DFT results

We ran r²SCAN on RhAuSe₂ in R3̄m, No. 166 and found that its principal component of the electric field gradient at the rhodium site is 6.00 ×10²¹ V/m², its asymmetry parameter of the electric field gradient at Rh is 0.00, its principal component of the electric field gradient at the selenium site is 7.63 ×10²¹ V/m² and its asymmetry parameter of the electric field gradient at Se is 0.00.
When GaCoMnCr in Imm2, No. 44 is calculated with r²SCAN, the volume is 12.9 Å³/atom.
When Ga₃PtSr₃ in C2/m, No. 12 is calculated with r²SCAN, the elastic shear modulus is 18.1 GPa, the modulus of elasticity is 47.4 GPa, the Poisson coefficient is 0.31, the D_calc is 5.78 g/cm³, the modulus of hydrostatic compression is 40.7 GPa and the A^U is 0.81.
We ran r²SCAN on Rb₃LuAs₂O₈ in P3̄m1, No. 164 and found that its electron effective mass m* is 0.44 m₀.
We ran r2SCAN+rVV10 on ScCaNaBr₆ in P3̄1c, No. 163 and found that its formation energy per atom is -2.03 eV atom⁻¹.
When C₁₄H₁₅ClN₂OPd in P1̄, No. 2 is calculated with r2SCAN+rVV10, the electron occupation of the 2p subshell per carbon atom is 2.9, the mean energy of the filled carbon 2p states measured from the valence band edge is -5.02 eV, the electron occupation of the 2p subshell per oxygen atom is 4.5, the mean energy of the filled oxygen 2p states measured from the valence band edge is -5.40 eV, the electron occupation of the 3p subshell per chlorine atom is 5.6 and the mean energy of the filled chlorine 3p states measured from the valence band edge is -1.91 eV.
When AmCs₃F₇ in Cm, No. 8 is calculated with r²SCAN, the avg. Bader vol. (Cs) is 36.5 Å³, the avg. Bader vol. (Am) is 15.4 Å³ and the avg. Bader vol. (F) is 17.2 Å³.
When In₃Ca₈ in P1̄, No. 2 is calculated with r²SCAN, the volume is 33.4 Å³/atom.
We ran r²SCAN on Zn₂Pt₄TiMg in P4/mmm, No. 123 and found that its imaginary part of the interband dielectric function at 3 eV is 17 and its imaginary part of the interband dielectric function at 5 eV is 9.0.
When KTP-type potassium vanadyl phosphate is calculated with r2SCAN+U, the density-of-states mass of conduction electrons is 3.6 m₀, the effective density of states for electrons at T = 300 K is 1.7e+20 cm^-3, the gap to the next-higher conduction band in the same spin channel is 0.00 eV, the E_CBM(opposite spin) − E_CBM is 0.82 eV, the hole mass is 11 m₀ and the density of states effective mass of holes is 5.0 m₀.
We ran r²SCAN on Ru₃PuB₂ in P6/mmm, No. 191 and found that its on-site magnetic moment m_Pu is 4.77 μ_B and its on-site magnetic moment m_Ru is -0.33 μ_B.
We ran r2SCAN+U on ScCr(BO3)2 in R-3 and found that its NV (300 K) is 1.7e+20 cm^-3, its VB1–VB2 splitting in the spin channel of the VBM is 0.35 eV and its energy distance to the opposite-spin VBM is 0.93 eV.